Compound  Space group  lab value  Functional  Result
Mn4InGeC2  #187  -  r2SCAN meta-GGA  plasma energy 2.32 eV; Fermi velocity v_F (rms) 3.04 ×10⁵ m/s; figure of merit ρ_0λ 28.7 ×10⁻¹⁶ Ω m²; ħω_p,min 1.33 eV; Drude plasma energy (maximum over directions) 2.69 eV; product of resistivity and electron mean free path along the most favourable axis 21.8 ×10⁻¹⁶ Ω m²
Ba(NH2)2  #141  Ba(NH2)2 (Cc): formation enthalpy = -78.9 kcal/mol (298 K)  r2SCAN meta-GGA  enthalpy of formation -0.60 eV atom⁻¹